Simulation summary

formula; space group; system; method; remark; result; measured
wurtzite InSb; -; +1% equibiaxial strain in (11-20), other strain components zero; PBE+D3(BJ); -; "energy relative to the unstrained cell 1.927 meV/atom; mean in-plane stress, positive in tension 0.923 GPa"; -
LaNaO4V; I4mm; -; PBE; -; magnetic moment 0.11 μB per atom; -
alpha-Ti; P63/mmc; at 2 GPa; MEAM (force field); -; enthalpy relative to the P6/mmm structure -145.3 meV/atom; -
NaCa2Ta3O10; P4/mmm; -; PBE; -; "density 5.771 g/cm³; mean distance to the nearest neighbour 2.073 Å; lattice constant a 3.920 Å; lattice constant c 15.10 Å; mean distance from the Ta site to its first shell of neighbours 1.963 Å"; -
ordered Sn0.25Si0.75O2; C2; -; rigid-ion Morse (force field); -; "shear modulus (Hill average) 21.68 GPa; Young's modulus (Hill average) 37.77 GPa"; -
ordered Ge0.25Si0.75O2; Immm; shear strain of +1.5% between the [010] and [001] directions; r2SCAN; -; calculated smallest direct gap 4.173 eV; -
Se5TaV; I4mm; -; PBEsol; -; volume 36.3 Å³ per atom; -
ordered AlSe0.5S0.5; P63mc; -; PET-MAD-S 1.6+D3(BJ) (machine-learned potential); -; lowest optical phonon at the zone centre (negative if imaginary) 22.69 cm⁻¹; -
CsCl-type AuCs; -; uniaxial ε_[001] = +2.4%, ε_⊥ = 0; PBEsol; -; calculated band gap 1.02 eV; unstrained AuCs (CsCl type, Pm-3m): optical gap 2.6 eV (298 K)
AlB3N4; Pmm2; -; WC; -; calculated band gap 2.48 eV; -
Mg3ZnSe4; Cmmm; -; PBE; -; "density 4.592 g/cm³; mean distance to the nearest neighbour 2.707 Å; lattice constant a 7.730 Å; lattice constant b 11.00 Å; lattice constant c 3.863 Å; mean distance from the Se site to its 6 nearest neighbours 2.739 Å"; -
PtTe2; P-3m1; under uniaxial strain of +1% in the [0001] direction; rev-vdW-DF2; -; "density of states within about 0.2 eV of the Fermi level 0.435 states/eV per atom; mean Fermi velocity 5.584 10⁵ m/s; energy relative to the unstrained cell 0.329 meV/atom; uniaxial stress, positive in tension 0.367 GPa"; -
Al3N6Sc2Y; C2/m; +1% equibiaxial strain in (001); r2SCAN; -; hole mass (harmonic mean over directions) 0.477 m_e; -
Hf2ZrNbN4; Pmm2; -; r2SCAN; doubtful: it includes the strain energy of another functional's geometry; formation energy -1.80 eV per atom; -
BaBrNNa2; P4/mmm; -; r2SCAN; -; formation energy -0.82 eV per atom; -
Ag2CdTl; Pmm2; under uniaxial strain of -2% in the [100] direction; PET-MAD-S 1.6 (machine-learned potential); -; "energy relative to the unstrained cell 1.113 meV/atom; uniaxial stress, positive in tension -0.908 GPa"; -
CdZnS2; P3m1; +1.5% uniaxial strain along [1-100], other dimensions held; PBE; doubtful; static dielectric constant 10.1; -
Fe7Pt; Cmmm; -; PBE; -; "density of states within about 0.2 eV of the Fermi level 0.913 states/eV per atom; spin polarisation near the Fermi level -2.63 %; largest spin moment on one atom 2.689 μB"; -
ordered Ta0.5Nb0.5C; P-6m2; 62% unlike-species pairs, P-6m2 ordering; rev-vdW-DF2; -; density of states within about 0.4 eV of the Fermi level 0.749 states/eV per atom; -
Hf3Ru2; P63/m; -; PBE; -; bulk modulus 146 GPa; -
Cs2AuInI6; P4/mmm; -; PBEsol; -; density of states within about 0.2 eV of the Fermi level 0.112 states/eV per atom; -
CdCl2; P-3m1; -; PBE+D3; doubtful: it includes the strain energy of another functional's geometry; energy relative to the R-3m structure -0.48 meV/atom; -
BCoFe; Ima2; +0.8% equibiaxial strain in (001); PBEsol; -; magnetic moment 0.97 μB per atom; -
Cr2Mg2O9Ta2; C2/c; -; r2SCAN; -; largest spin moment on one atom 3.700 μB; -